Simulation summary

Crystal, System, Functional, Remark, "Coverage-induced shift of the transition-state energy from its clean-surface value, both relative to the gas phase [eV]"
the reaction HCHO* → HCO* + H* on Ir(111) precovered with 7.8 CO per nm², 1.03 nm² cell, r2SCAN+rVV10//rev-vdW-DF2, "the same calculation in rev-vdW-DF2 missed its lab check on clean surfaces' barriers; the layer rearranges into a higher form than its reference, and a lower one may exist; the saddle is mainly another motion than the bond's breaking; the clean surface's value is doubtful", 0.31
reaction Ru(tmm)(CO)3* → Ru(tmm)(CO)2* + CO* on Ru(10-15) precovered with 2.4 tmm per nm², "1.69 nm² cell, tmm: trimethylenemethane", optB88-vdW//rev-vdW-DF2, the same calculation in rev-vdW-DF2 missed its lab check on clean surfaces' barriers; the clean surface's value is doubtful, 1.49
splitting of adsorbed SiH3Cl into adsorbed SiH3 and one chlorine adatom on Si-terminated TaSi2(10-12) with silicon predeposited at an areal density of 11.8 atoms/nm², supercell area of 1.53 nm², rev-vdW-DF2, this method missed its lab check on clean surfaces' barriers; it binds differently on the clean surface, 0.69
the reaction Ni(CO)4* → Ni(CO)3* + CO* on Ni/Si-terminated NiSi(111) precovered with 4.3 I per nm², 1.16 nm² cell, r2SCAN+rVV10//rev-vdW-DF2, the same calculation in rev-vdW-DF2 missed its lab check on clean surfaces' barriers; it binds differently on the clean surface; the clean surface's value is doubtful, 1.18
the reaction SiH3Cl* → SiH2Cl* + H* on Si-terminated tetragonal WSi2(112) precovered with 6.4 Br per nm², 1.24 nm² cell, RPBE//rev-vdW-DF2, "the layer has a lower arrangement that the search missed; the surface itself rearranges; the layer rearranges into a higher form than its reference, and a lower one may exist; the clean surface's value is doubtful; it binds differently on the clean surface", 1.71
reaction Ti(N(CH3)2)2Cl2* → Ti(CH3NCH2)(N(CH3)2)Cl2* + H* on Si-terminated C54-TiSi2(111) precovered with 3.7 N(CH3)2 per nm², supercell area of 1.36 nm², RPBE//rev-vdW-DF2, it binds differently on the clean surface, 0.58
the reaction AlCl3* → AlCl2* + Cl* on Al-terminated RuAl(100) precovered with 1.9 chd per nm², "1.61 nm² cell, chd: 1,3-cyclohexadiene", rev-vdW-DF2, this method missed its lab check on clean surfaces' barriers; the saddle has no imaginary mode on a rigid slab; the clean surface's cell may differ in width; the clean surface's value is doubtful, -0.11
the reaction Cu(hfac)2* → Cu(hfac)* + hfac* on Al-terminated θ-CuAl2(001) precovered with 21.9 Cu per nm², "1.83 nm² cell, hfac: hexafluoroacetylacetonate", r2SCAN+rVV10//rev-vdW-DF2, "the same calculation in rev-vdW-DF2 missed its lab check on clean surfaces' barriers; the surface itself rearranges; counts from the reactant's rearranged layer; the layer is metastable; only an estimate, as no saddle converged; it binds differently on the clean surface", 2.04
elementary step SiCl4* → SiCl3* + Cl* on CoSi(100) (Co/Si termination) precovered with 1.9 ethylcyclopentadienyl (EtCp) per nm², supercell area of 1.56 nm², RPBE//rev-vdW-DF2, DFT didn't follow the whole path; the clean surface's cell may differ in width, 0.22
dissociation of adsorbed CH3CH(CH3)OH into adsorbed CH3CH(CH3)O and H on N(CH3)2-precovered Mo(110) (4.5 N(CH3)2 per nm²), supercell area of 1.12 nm², RPBE//rev-vdW-DF2, "the layer rearranges into a higher form than its reference, and a lower one may exist; it binds differently on the clean surface", 1.58
the reaction MoH2Cp2* → MoH2(cyclo[CCHCHCHCH])(Cp)* + H* on Si-terminated tetragonal MoSi2(112) precovered with 3.6 N(CH3)2 per nm², 1.65 nm² cell, optB88-vdW//rev-vdW-DF2, the same calculation in rev-vdW-DF2 missed its lab check on clean surfaces' barriers; it binds differently on the clean surface, 0.97
"Si2Cl6* → SiCl2SiCl3* + Cl* on Co-precovered, Si-terminated CoSi2(111) (5.4 Co/nm²)", supercell area of 1.12 nm², rev-vdW-DF2, this method missed its lab check on clean surfaces' barriers; the saddle is mainly another motion than the bond's breaking; it binds differently on the clean surface, -1.46